Computed values

In$_{x}$Al$_{1-x}$P (x = 0.754) [F-43m], randomly substituted solid solution; r2SCAN+rVV10; mixing energy 7.4 meV/atom; interaction parameter 0.080 eV per shared site; density 4.28 g/cm³; volume above Vegard's law -0.3 %